1. the reaction Ta((CH3)3CN)(HN(CH3)2)(N(CH3)2)N* → Ta((CH3)3CN)(N(CH3)2)N* + HN(CH3)2* on N-terminated ε-TaN(10-11): rev-vdW-DF2 breaking Ta-N bond distance at the TS 3.95 Å, TS imaginary mode frequency with a frozen slab (absolute value) 106 cm-1, total net Bader charge of the adsorbed species in the TS geometry -0.68 e, ZPE(TS) − ZPE(reactant state) -0.09 eV